Simulation summary

## first transition state in the aqueous cleavage of the Si-Si bond of Si(SiH3)F2-SiH3 (a cluster model of silicon) by OH⁻, 6 further explicit waters, etchant at 1 mol/L, associative path; at this point: Si-O forms and H transfer
B3LYP-D4/C-PCM results
d(Si–Si) for the bond to the leaving group: 2.342 Å
absolute value of the imaginary frequency: 418 cm^-1
Si-O distance (forming bond): 2.487 Å
attack angle relative to the bond to the leaving group: 79 degrees